Calculated properties

According to r2SCAN+rVV10, Al-substituted polar orthorhombic Hf$_{0.25}$Zr$_{0.75}$O$_{2}$ with Al on 12.5% of cation sites and 3.12% of the O sites vacant to compensate it (cell and ions relaxed to zero stress, single Zr$_{21}$Hf$_{7}$Al$_{4}$O$_{62}$ SQS cell) (remark: not checked against measurements; a more distorted form of the stress-free polar phase is lower) has a Hill bulk modulus of 163 GPa and a Hill shear modulus of 78 GPa.
At the DFT (LDA) level, Al-substituted polar orthorhombic Hf$_{0.75}$Zr$_{0.25}$O$_{2}$ with Al on 6.25% of cation sites and 1.56% of the O sites vacant to compensate it (cell and ions relaxed to zero stress, single Hf$_{23}$Zr$_{7}$Al$_{2}$O$_{63}$ SQS cell) (remark: not checked against measurements) shows a Hill bulk modulus of 217 GPa and a Hill shear modulus of 95 GPa.